First-principles data

Q: What does r2SCAN give for rhombohedral Zr₂CBi (#166)?
A: The DOS at the Fermi level is 0.49 per eV per atom.

Q: What does r2SCAN give for tetragonal La₄AgAl₃ (#123)?
A: The DOS at the Fermi level is 0.55 per eV per atom.

Task: estimate the r2SCAN result for orthorhombic Fe₆CoRh₅ (#71).
Answer: DOS at the Fermi level 0.79 per eV per atom

Task: estimate the r2SCAN result for Fe5Ir6Ga (Cmmm).
Answer: DOS at the Fermi level 0.25 per eV per atom

Task: estimate the r2SCAN result for orthorhombic TiPdGe (#62).
Answer: DOS at the Fermi level 0.11 per eV per atom

Task: estimate the r2SCAN result for cubic CoN (#216).
Answer: DOS at the Fermi level 0.47 per eV per atom

Task: estimate the r2SCAN result for orthorhombic Mg₆AgAu₅ (#65).
Answer: DOS at the Fermi level 0.26 per eV per atom

Task: estimate the r2SCAN result for monoclinic Cr₂N (#13).
Answer: DOS at the Fermi level 0.10 per eV per atom

Q: What does r2SCAN give for orthorhombic TaV₂W₃Mo₆ (#65)?
A: The DOS at the Fermi level is 0.41 per eV per atom.

Q: What does r2SCAN give for orthorhombic Fe₆CoRh (#65)?
A: The DOS at the Fermi level is 0.31 per eV per atom.

Q: What does r2SCAN give for orthorhombic Y₂Pt₃Sn₅ (#72)?
A: The DOS at the Fermi level is 0.32 per eV per atom.

Task: estimate the r2SCAN result for Hf6ZnSb2 (P-62m).
Answer: DOS at the Fermi level 0.38 per eV per atom